Simulation summary

According to r2SCAN meta-GGA, Ba$_{2}$B$_{5}$O$_{9}$(OH) (No. 14) has a ΔH$_{f}$ of -2.73 eV atom⁻¹.